{"compound": "monoclinic HfO2", "space_group": "P21/c", "system": "interstitial Ir, charge +2, spin 1/2, about Ci symmetry, nucleus: Hf with 7 O at 2.04 to 2.26 Å, 3.78 Å from the atom with the most spin, mean of 2 alike", "method": "r2SCAN on HSE06 geometries", "net spin within the atom's Voronoi cell [electrons]": -0.001}